First-principles data

cyclo[CH2CH2CHCHCH2CHCHCH] adsorbed on Ir(100)
functional: rev-vdW-DF2
remark: this method missed its lab check
formation energy (against CH4(g) and H2(g)): 5.28 eV

cubic Y2O3 in Ia-3, Cl on O's site, charge 0, spin 1/2, about C1 symmetry, nucleus: Y with 6 O at 2.24 to 2.38 Å, 3.65 Å from the atom with the most spin
functional: DD-PBE0 on HSE06 geometries
net spin on the atom (in its Voronoi cell): 0.112 electrons

beta-SiC, nitrogen–boron complex (N_C–B_C), 3C polytype, charge +1, spin 1/2, about Cs symmetry, nucleus: C with 4 Si at 1.89 to 1.90 Å, 3.07 Å from the atom with the most spin, mean of 2 alike
functional: PBEsol on HSE06 geometries
isotropic ¹³C hyperfine coupling a: 10.9 MHz
axial ¹³C hyperfine coupling b (A∥ = a + 2b): 7.47 MHz
net spin on the atom (in its Voronoi cell): 0.071 electrons

bare α-Al2O3(1-102), C atom (bonded to 3 H and Si; one of 3 alike) of intact adsorbed SiMe3Cl, coverage 0.82 per nm²
functional: PBEsol ΔSCF on r2SCAN+rVV10 geometries
remark: its lab check passed, but had no case like this; at best metastable, as a reacted form is lower
core-level C 1s binding energy (from the vacuum level of the adsorbate-free surface, calibrated to one measured line): 289.78 eV